r²SCAN+rVV10 shifted to the HSE06 gap run on Co(BrO4)2·6H2O in P-3m1 finished: direct absorption edge (α = 1 μm⁻¹) = 5.32 eV, calculated onset energy in excess of the band gap E_g = 1.85 eV, direct absorption edge (α = 10 μm⁻¹) = 7.43 eV, 589 nm absorption coefficient due to k-conserving transitions = 0.00 per μm, ideal PCE at 0.5 μm absorber thickness (direct transitions only) = 0.1 %
r2SCAN meta-GGA run on orthorhombic Na2BeSe2 in #72 finished: shear modulus G = 18.2 GPa, Young's modulus (Y) = 46.5 GPa, transverse contraction ratio = 0.27, density ρ = 3.36 g/cm³, inverse volume compressibility = 34.3 GPa, universal anisotropy index (5G_V/G_R + K_V/K_R − 6) = 0.34